Crystal	Space group	System	Functional	Substitution energy [eV]
Zr5Pb3Te	P63/mcm	Ti substituting for Zr (8-fold site), 1 in 20	PET-MAD-S 1.6 (machine-learned potential)	0.7